thallium(I) arsenate (Tl3AsO4) (P63, hexagonal) was studied in DD-r2SCANH with spin-orbit coupling, where its Eg^dir − Eg (DD-r2SCANH) equals 0.27 eV. Within r2SCAN+rVV10, LiInSnTe4 (I-4, tetragonal) is found to have a calculated density of 5.12 g cm⁻³, a formation energy with respect to competing phases of 30 meV/atom and a cohesive energy of the solid of 3.02 eV atom⁻¹. CaPbHgO4 (P2/m, monoclinic) was studied in r2SCAN, where its magnetic moment equals 0.00 μB/atom. RaSr2 (P63/mmc, hexagonal) was studied in r2SCAN, where its computed band gap equals 0.00 eV. Ca2BeAs2 (Ibam, orthorhombic) was studied in r2SCAN, where its computed band gap equals 1.00 eV. BaPb2P2 (P-3m1, trigonal) was studied in r2SCAN, where its computed band gap equals 0.36 eV. cesium bismuth molybdate (CsBiMo2O8) (P-3m1, trigonal) was studied in G0W0@r2SCAN, where its computed minimum direct gap minus fundamental gap from G0W0, excluding exciton binding equals 0.06 eV. Within r2SCAN, Ta2MoH2 (Cm, monoclinic) is found to have a calculated density of 13.47 g cm⁻³, a cohesive energy of the solid of 5.35 eV atom⁻¹ and a N(EF) of 0.30 per eV per atom. Within r2SCAN, Na3Cu3P2 (R-3m, rhombohedral) is found to have an optical dielectric constant of 12.30. Within GW (G0W0@r2SCAN), CdInGaTe4 (I-4, tetragonal) is found to have a computed band gap of 2.10 eV. Ba2GeS3F2 (Pnma) was studied in DD-r2SCANH with spin-orbit coupling, where its Eg^dir − Eg (DD-r2SCANH) equals 0.27 eV. Sr2ScTaO6 (P21/c, monoclinic) was studied in r2SCAN, where its modulus of elasticity in shear equals 91 GPa and its modulus of elasticity in tension equals 231 GPa. LiBaGe2 (Pnma, orthorhombic) was studied in r2SCAN, where its volume per atom equals 25.5 Å³/atom. Within PBE, Li2Ba3Ag2Au2 (I4/mmm, tetragonal) is found to have a formation enthalpy of -0.41 eV atom⁻¹. BaCu2Sb2 (I4/mmm, tetragonal) was studied in r2SCAN, where its formation enthalpy equals -0.51 eV atom⁻¹. Ba2PdTiO6 (Fm-3m, cubic) was studied in HSE06, where its volume per atom equals 12.6 Å³/atom.